First-principles data

CaNi3Al2 (P6/mmm, no. 191), at 2 GPa | DFT-PBEsol (remark: doubtful) | density of states within about 0.2 eV of the Fermi energy 0.389 states/eV per atom
CaZrIr2 (P4/mmm), -1.5% biaxial strain in the (001) plane | DFT (LDA) (remark: doubtful) | density of states within about 0.2 eV of the Fermi energy 0.366 states/eV per atom | mean carrier speed at the Fermi energy 6.113 10⁵ m/s
hexagonal diamond silicon (P63/mmc, no. 194), -2% biaxial strain in the (11-20) plane | QSGW | theoretical smallest valence-to-conduction band gap at the same k-point 1.560 eV; vs measured: unstrained Si (Fd-3m): smallest direct gap 3.3 eV (approximate direct optical transition threshold)
BaMg2O3 (Immm) | DFT-r2SCAN | static dielectric constant ε0 15
TiPtS2Se2 (P-3m1, no. 164) | rVV10 | average volume per atom 21 Å3/atom
TiTaCu2 (P-6m2, no. 187) | DFT-r2SCAN | a-axis length 2.743 Å | c 9.077 Å | density 9.992 g/cm3 | ⟨dNN⟩ 2.743 Å
zirconium disulfide (ZrS2) (R-3m, no. 166), +1.5% biaxial strain in the (0001) plane | r²SCAN+D3(BJ) | E_strain 4.994 meV atom⁻¹ | mean in-plane stress σ∥ (positive = tensile) 2.312 GPa
MoW3Te8 (P-6m2) | DFT-HSE06 | theoretical VBM–CBM gap 1.4 eV
Zn2SnSeS3 (Cm) | DFT-r2SCAN | heat of formation -0.7 eV per atom
AgCuAl2S4 (I-42m, no. 121) | DFT-PBEsol (remark: doubtful) | direction-averaged optical dielectric constant 6.514 | n_avg (long-wavelength limit, mean over directions) 2.552
TlGa3Al2P6 (P3m1, no. 156) | WC | me* 0.17 m0
NaLiCs2S2 (C2/m, no. 12) | PET-OMAD-S (machine-learned potential) (remark: without LO-TO splitting) | top zone-centre optical mode 554 cm^-1